Calculated properties

compound; theory; remark; electron Schottky barrier [eV]; hole Schottky barrier [eV]
CuSe2 (010) contact on CaO (100); r2SCAN+rVV10 with HSE06 band edges; this method failed a lab check: a barrier's change between two metals on one substrate; 4.33; 0.980
P63/mmc Ru(0001) on I4/mmm Ca4Bi2O(001); r2SCAN+rVV10 with HSE06 band edges; this method failed a lab check: a barrier's change between two metals on one substrate; 0.193; 0.730